We ran HSE06 on Co(Si) in disilicon dinitride oxide (Cmc2_1) (spin magnetic moments of 4 and 3 μB in charge states -1 and -2, respectively) (remark: such barriers missed their lab check, and real ones can be far lower) and found that its ΔE_b for electron capture, q = -1 (classical, from potential energy curves along the configuration coordinate) is 2.01 eV and its nonradiative electron capture barrier in the Marcus approximation, charge state -1 before capture is 1.77 eV. We ran HSE06 on N(O)-H(i) in cubic indium oxide (total spin moment of 1 μB in the +3 charge state and 0 μB in the +2 charge state, with a metastable structure in the +2 charge state) (remark: it has rearranged away from the named sites; one charge is never the lowest (negative U); a lower electronic state was found; the pair isn't bound at some charges; such barriers missed their lab check, and real ones can be far lower) and found that its ΔE_b for electron capture, q = +3 (classical, from potential energy curves along the configuration coordinate) is 0.01 eV and its nonradiative electron capture barrier in the Marcus approximation, charge state +3 before capture is 0.00 eV. We ran DD-r2SCAN on Pb on Zr's site in monoclinic ZrO2 (P21/c) (net spin 1 μB at charge -1 and 0 μB at charge -2) (remark: one charge is never the lowest (negative U); the host also self-traps holes; such barriers missed their lab check, and real ones can be far lower) and found that its classical barrier to hole trapping by the defect in charge state -2, from configuration-coordinate curves is 1.60 eV and its Marcus barrier for hole capture in charge state -2 is 1.19 eV. When Pt(Si) in 3C-silicon carbide (spin magnetic moments of 1 and 2 μB in charge states +1 and 0, respectively) is calculated with HISS (remark: the spin is unsure; the carrier changes its orbital on the way; from an extrapolated curve; such barriers missed their lab check, and real ones can be far lower), the ΔE_b for electron capture, q = +1 (classical, from potential energy curves along the configuration coordinate) is 0.72 eV and the classical barrier to hole trapping by the defect in charge state 0, from configuration-coordinate curves is 0.97 eV. When a vacancy of Ge in rutile GeO2 (P42/mnm) (net spin 1 μB at charge -3 and 0 μB at charge -4) is calculated with HSE06 (remark: the carrier changes its orbital on the way; such barriers missed their lab check, and real ones can be far lower), the ΔE_b for electron capture, q = -3 (classical, from potential energy curves along the configuration coordinate) is 0.01 eV, the nonradiative electron capture barrier in the Marcus approximation, charge state -3 before capture is 0.05 eV and the Marcus barrier for hole capture in charge state -4 is 0.12 eV. We ran HSE06 on S on N's site next to a vacancy of Ga in wurtzite GaN (P63mc) (net spin 3 μB at charge +1 and 2 μB at charge 0, in a metastable form at charge 0) (remark: the spin is unsure; the carrier changes its orbital on the way; from an extrapolated curve; such barriers missed their lab check, and real ones can be far lower) and found that its ΔE_b for electron capture, q = +1 (classical, from potential energy curves along the configuration coordinate) is 0.87 eV. When C(Si)-N(i) in diamond cubic silicon (Fd-3m) (spin magnetic moments of 1 and 0 μB in charge states 0 and -1, respectively) is calculated with DD-r2SCAN (remark: such barriers missed their lab check, and real ones can be far lower), the ΔE_b for electron capture, q = 0 (classical, from potential energy curves along the configuration coordinate) is 0.00 eV, the nonradiative electron capture barrier in the Marcus approximation, charge state 0 before capture is 0.00 eV and the Marcus barrier for hole capture in charge state -1 is 1.05 eV. We ran HISS on N(O)-N(O) in monoclinic hafnium oxide (4-fold Hf-coordinated O site (mean distance 2.20 Å) and 4-fold Hf-coordinated O site (mean distance 2.20 Å), total magnetic moment 1 μB for q = -1 and 0 μB for q = -2, metastable configuration for q = -2) (remark: one charge is never the lowest (negative U); the pair isn't bound at some charges; the host also self-traps holes; from an extrapolated curve; such barriers missed their lab check, and real ones can be far lower) and found that its classical barrier to hole trapping by the defect in charge state -2, from configuration-coordinate curves is 0.65 eV. We ran HISS on Ag on Si's site in alpha-quartz SiO2 (P3221) (net spin 2 μB at charge +1 and 1 μB at charge 0) (remark: the same atoms are lower as another defect; such barriers missed their lab check, and real ones can be far lower) and found that its classical barrier to hole trapping by the defect in charge state 0, from configuration-coordinate curves is 0.00 eV and its Marcus barrier for hole capture in charge state 0 is 0.00 eV. When N on B's site in h-BN (P63/mmc) (net spin 1 μB at charge +1 and 0 μB at charge 0) is calculated with HSE06 (remark: such barriers missed their lab check, and real ones can be far lower), the classical barrier to hole trapping by the defect in charge state 0, from configuration-coordinate curves is 0.32 eV and the Marcus barrier for hole capture in charge state 0 is 0.28 eV. We ran DD-r2SCAN on Al(Si)-H(i) in β-silicon nitride (total spin moment of 0 μB in the 0 charge state and 1 μB in the -1 charge state, with a metastable structure in the 0 charge state) (remark: a lower electronic state was found; one charge is never the lowest (negative U); one vibration describes it poorly; such barriers missed their lab check, and real ones can be far lower) and found that its classical barrier to hole trapping by the defect in charge state -1, from configuration-coordinate curves is 0.02 eV. We ran DD-r2SCAN on vanadium (V, which isn't a vacancy) on Y's site in cubic Y2O3 (Ia-3) (on the Y site with 6 O neighbours at a mean 2.28 Å, net spin 1 μB at charge +1 and 2 μB at charge 0) (remark: a real capture probably passes through an excited state; the carrier changes its orbital on the way; the host also self-traps holes; from an extrapolated curve; such barriers missed their lab check, and real ones can be far lower) and found that its classical barrier to hole trapping by the defect in charge state 0, from configuration-coordinate curves is 0.53 eV. When As(Al) in wurtzite aluminum nitride (P6_3mc) (spin magnetic moments of 1 and 0 μB in charge states +1 and 0, respectively) is calculated with HSE06 (remark: one charge is never the lowest (negative U); one vibration describes it poorly; such barriers missed their lab check, and real ones can be far lower), the ΔE_b for electron capture, q = +1 (classical, from potential energy curves along the configuration coordinate) is 1.53 eV, the nonradiative electron capture barrier in the Marcus approximation, charge state +1 before capture is 0.26 eV, the classical barrier to hole trapping by the defect in charge state 0, from configuration-coordinate curves is 1.02 eV and the Marcus barrier for hole capture in charge state 0 is 0.39 eV. We ran DD-r2SCAN on Li(Ga)-V(O) in β-gallium oxide (O site with 3 Ga neighbours at a mean 1.91 Å and Ga site with 6 O neighbours at a mean 2.00 Å, magnetic moment 1 μ_B at q = -1 and 0 μ_B at q = -2, metastable configuration at q = -2) (remark: one charge is never the lowest (negative U); one vibration describes it poorly; the host also self-traps holes; from an extrapolated curve; such barriers missed their lab check, and real ones can be far lower) and found that its classical barrier to hole trapping by the defect in charge state -2, from configuration-coordinate curves is 1.42 eV. When C(O)-H(i) in alpha-alumina (R-3c) (spin magnetic moments of 0 and 1 μB in charge states +1 and 0, respectively) is calculated with HSE06 (remark: a lower electronic state was found; one vibration describes it poorly; such barriers missed their lab check, and real ones can be far lower), the classical barrier to hole trapping by the defect in charge state 0, from configuration-coordinate curves is 0.22 eV. We ran r²SCAN on C(La) in A-type lanthanum oxide (total spin moment of 1 μB in the 0 charge state and 0 μB in the -1 charge state, with a metastable structure in the 0 charge state) (remark: it has rearranged away from the named sites; one charge is never the lowest (negative U); one vibration describes it poorly; the host also self-traps holes; from an extrapolated curve; such barriers missed their lab check, and real ones can be far lower) and found that its classical barrier to hole trapping by the defect in charge state -1, from configuration-coordinate curves is 0.04 eV. When Fe(Ti) in rutile (titanium dioxide) (spin magnetic moments of 5 and 4 μB in charge states -1 and -2, respectively) is calculated with HSE06 (remark: the carrier changes its orbital on the way; depends on the cell's size; from an extrapolated curve; such barriers missed their lab check, and real ones can be far lower), the ΔE_b for electron capture, q = -1 (classical, from potential energy curves along the configuration coordinate) is 0.00 eV.